compound & symmetry & system & theory & remark & result \\
\hline
KLaO2 & R-3m, no. 166 & +1.2% biaxial strain parallel to (10-10) & DFT (PBE) & doubtful & CBM effective mass 0.48 m_e \\
SnHgSeTe & Pmm2, no. 25 & - & DFT (PBEsol) & - & V/N 27.3 A^3/atom \\
Mg4ZnO5 & R-3m & - & MACE-MPA-0 (machine-learned potential) & - & V/N 9.8 A^3/atom \\
SbY3O6 & R3, no. 146 & - & SevenNet-l3i5+D3(BJ) (machine-learned potential) & - & Hill-averaged shear modulus GH 40.21 GPa; Young's modulus (Voigt–Reuss–Hill average) 106.1 GPa; single-crystal elastic constant C11 186.5 GPa; single-crystal elastic constant C12 109.8 GPa; single-crystal elastic constant C13 62.70 GPa; single-crystal elastic constant C33 103.8 GPa \\